Simulation summary

RuRhTi2 [P4/mmm], on the lattice of RuRhAl2; GGA-PBE; density of states within about 0.2 eV of the Fermi level 0.752 states/eV per atom; mean Fermi velocity 4.055 10⁵ m/s
Cu3Pt [C2/m]; PBEsol+SOC; density of states within about 0.2 eV of the Fermi level 0.391 states/eV per atom; mean Fermi velocity 5.925 10⁵ m/s
δ-TiH2 [Fm-3m]; LDA; density of states within about 0.2 eV of the Fermi level 0.578 states/eV per atom; mean Fermi velocity 1.924 10⁵ m/s
HfNTi [Cmmm], uniaxial [100] strain of -0.5%; r²SCAN; density of states within about 0.2 eV of the Fermi level 0.425 states/eV per atom; energy relative to the unstrained cell 0.377 meV/atom; uniaxial stress, positive in tension -1.704 GPa
Cu3Ni3Sn2 [Pm], uniaxial [100] strain of -3%; LDA; density of states within about 0.2 eV of the Fermi level 0.447 states/eV per atom; energy relative to the unstrained cell 2.594 meV/atom; uniaxial stress, positive in tension -2.221 GPa
Au4In3Sn [Pmm2], -1.5% (010) biaxial strain; revTPSS (remark: doubtful: the k-mesh, or the interpolation on it, may be too coarse); density of states within about 0.2 eV of the Fermi level 0.330 states/eV per atom
Re2Cr [P-3m1], -2.4% biaxial strain in the (10-10) plane; GGA-PBEsol; density of states within about 0.2 eV of the Fermi level 1.108 states/eV per atom; energy relative to the unstrained cell 29.83 meV/atom; mean in-plane stress, positive in tension -14.99 GPa
Al5Cu3Pt2 [P4/mmm], +1.5% biaxial (001) strain at constant perpendicular cell length; revPBE (remark: doubtful); density of states within about 0.2 eV of the Fermi level 0.323 states/eV per atom
HfSeTe [P-6m2]; GGA-PBE; density of states within about 0.2 eV of the Fermi level 0.320 states/eV per atom
A15 GeV3 [Pm-3n], uniaxial [111] strain of +2%; AM05; density of states within about 0.2 eV of the Fermi level 1.503 states/eV per atom
CoBC [P-6m2], at 6 GPa; SCAN; density of states within about 0.2 eV of the Fermi level 0.329 states/eV per atom; mean Fermi velocity 3.516 10⁵ m/s; spin polarisation near the Fermi level -73.31 %; largest spin moment on one atom 1.741 μB
ordered Mg0.75Hg0.25 [Pm-3m], lattice parameters set to Mg3In values; GGA-PBE; density of states within about 0.2 eV of the Fermi level 0.413 states/eV per atom; shear modulus (Hill average) 15.01 GPa; Young's modulus (Hill average) 38.92 GPa; elastic constant C11 50.07 GPa; elastic constant C12 22.77 GPa; elastic constant C44 15.99 GPa
GaP [P-6m2]; PBE+SOC; density of states within about 0.2 eV of the Fermi level 0.426 states/eV per atom; mean Fermi velocity 10.24 10⁵ m/s; energy relative to the zinc blende structure 523.6 meV/atom
CoHfNiSi2 [I-4m2], under uniaxial strain of +3% in the [001] direction, other dimensions fixed; GGA-PBE; density of states within about 0.2 eV of the Fermi level 0.618 states/eV per atom; spin polarisation near the Fermi level 10.14 %; largest spin moment on one atom 0.482 μB; energy relative to the unstrained cell 10.55 meV/atom; uniaxial stress, positive in tension 8.260 GPa
MoSe4Ta, two-dimensional structure; PW91; density of states within about 0.2 eV of the Fermi level 0.580 states/eV per atom
CMoNZr [P3m1], uniaxial [0001] strain of -3%; GGA-PBEsol; density of states within about 0.2 eV of the Fermi level 0.700 states/eV per atom; mean Fermi velocity 3.056 10⁵ m/s; uniaxial stress, positive in tension -8.826 GPa
FeMnNi [P3m1], +1.8% shear, axes [0001] and [1-100]; WC; density of states within about 0.2 eV of the Fermi level 1.281 states/eV per atom; mean Fermi velocity 2.788 10⁵ m/s
SnV4Ge5 [I-4], on the lattice of SnSi4Ge5; r²SCAN; density of states within about 0.2 eV of the Fermi level 0.617 states/eV per atom
BGeIn [P6_3/mmc]; r2SCAN+SOC (remark: doubtful); density of states within about 0.2 eV of the Fermi level 0.185 states/eV per atom
Co4TiW [F-43m]; GGA-PBE; density of states within about 0.2 eV of the Fermi level 1.594 states/eV per atom; spin polarisation near the Fermi level -16.14 %; largest spin moment on one atom 0.408 μB
AlIr3 [Pm-3m], lattice parameters set to Ir3In values; r²SCAN; density of states within about 0.2 eV of the Fermi level 1.112 states/eV per atom; mean Fermi velocity 3.119 10⁵ m/s
antiperovskite BPbSc3, +1.5% shear, axes [110] and [001]; LDA; density of states within about 0.2 eV of the Fermi level 0.280 states/eV per atom; energy relative to the unstrained cell 0.877 meV/atom; shear stress 0.979 GPa
Ge2SbGaTe5 [P3m1]; WC; density of states within about 0.2 eV of the Fermi level 0.297 states/eV per atom
B2 AuZn [Pm-3m], +3% shear strain between [001] and [110]; AM05; density of states within about 0.2 eV of the Fermi level 0.242 states/eV per atom; mean Fermi velocity 14.98 10⁵ m/s